Simulation summary

a free-standing (011) film of 8 cation layers cut from polar orthorhombic (Pca21) ZrO2 (polar axis c, with 1 × (F⁻ added on the positive face and O replaced by F on the negative face) per 38 Å² cell) was studied in r2SCAN+rVV10 (remark: not checked against measurements), where its cation sublattice layer spacing L7–L8 (L1 at the positive face of the polarization P) equals 1.619 angstrom.
Within r2SCAN+rVV10, a free-standing (101) slab of polar orthorhombic (Pca21) Hf₀.₅Zr₀.₅O₂ with 8 cation layers (polar axis c, Hf and Zr in alternate planes, at -1.5% biaxial strain, bare, faces named by its polarization as cut) (remark: not checked against measurements; the film left that phase as it relaxed, and what it became depends on the search) is found to have a cation sublattice layer spacing L7–L8 (L1 at the positive face of the polarization P) of 1.534 angstrom.
Within r2SCAN+rVV10, a free-standing (101) slab of polar orthorhombic (Pca21) HfO₂ with 8 cation layers (bulk P ∥ c, 1×2 cell, 1 × [F⁻(ads) on the +P face, substitutional F_O on the −P face] per 73 Å² cell) (remark: not checked against measurements) is found to have a cation sublattice layer spacing L7–L8 (L1 at the positive face of the polarization P) of 1.617 angstrom.